First-principles data

HSE06@PBE predicts that a 2D form of CdSnCl$_4$ has a computed E$_g$ of 3.9 eV.